Computed values

- Sc3CoGa3Ge2 in P-62m: DFT-r2SCAN bulk modulus 107 GPa
- SrAgTeI in R-3m: r²SCAN+rVV10 electron mass (in the ab plane) 0.24 m_e, electron mass (along c) 0.79 m_e
- P2N6H10S in P2_1/c: r²SCAN+rVV10 energy above hull 0.0 meV/atom, cohesive energy 3.73 eV/atom, density 1.77 g/cm³
- Cs2Y2Bi2S in I4/mmm: r²SCAN+rVV10 reflectance (450 nm) 31 %, reflectance (550 nm) 30 %, reflectance (633 nm) 30 %, reflectance (650 nm) 31 %